With PBEsol, from the optical spectrum, we obtain for Ir4 Mg1 (I4/m, No. 87) (wavelength: 633, thickness: 10) a conduction-electron plasma energy of 3.39 eV.
Calculations on Li2 Pt1 Sn1 (F-43m, No. 216) (wavelength: 633, thickness: 10) with PBE, from the optical spectrum yield a conduction-electron plasma energy of 7.05 eV.
Calculations on Al4 Li1 Pt2 (R-3m, No. 166) with r2SCAN, from the optical spectrum yield a conduction-electron plasma energy of 7.59 eV.
With PBEsol, from the optical spectrum, we obtain for IrSn (P213) (wavelength: 633, thickness: 10) a conduction-electron plasma energy of 1.50 eV.
With PBEsol, from the optical spectrum, we obtain for ZrCuP (Pnma) (wavelength: 633, thickness: 10) a conduction-electron plasma energy of 2.54 eV.
With r2SCAN, from the optical spectrum, we obtain for C3 In2 Zr5 (R-3m, No. 166) a conduction-electron plasma energy of 3.56 eV.
Calculations on Li3 Sn1 (Fm-3m, No. 225) (wavelength: 555, thickness: 10) with PBEsol, from the optical spectrum yield a conduction-electron plasma energy of 5.84 eV.
Calculations on Cd3 Lu2 Sn3 (R-3m, No. 166) with r2SCAN+rVV10, from the optical spectrum yield a conduction-electron plasma energy of 5.41 eV.